DFT results

When the band of the symmetric Si-Cl stretch of Cl bonded to Si (mixed with the motion of the slab's own bonds; skeletal bend at Si bonded to three Cl and O; one mode per cell) at the reacting site after the step O-H* + SiCl4 → O-SiCl3* + HCl on amorphous SiO2 surface model (OH coverage = 4.1 nm⁻²) (1.5 nm² cell) is calculated with rev-vdW-DF2 (remark: not checked against measurements; one small patch, and a learned potential made the glass; the product may have lower forms; less sure, as it couples to atoms that were held), the I_IR per cell (E ⊥ surface) is 14 km/mol.
When an O atom (bonded to 1 In, 1 Ga and 1 Zn; 2.87 Å from the defect) at an O vacancy holding one H (charge -1; as H on metal; the missing O was bonded to 2 In and 1 Ga; nearest metals Ga at 1.7 Å, In at 1.9 Å, Ga at 3.3 Å, Zn at 3.6 Å and In at 3.7 Å) in low-density non-crystalline InGaZnO4 (mass density 4.75 g/cm³) is calculated with DFT (r2SCAN) (remark: such values missed their lab check; a learned potential made the glass; it may ionize in a larger cell; metals trap two of the electrons, and in HSE06 such forms are almost never as stable as charge +1), the ¹⁷O quadrupole coupling constant (C_Q) is 4.97 MHz and the asymmetry η_Q of the quadrupole coupling tensor is 0.44.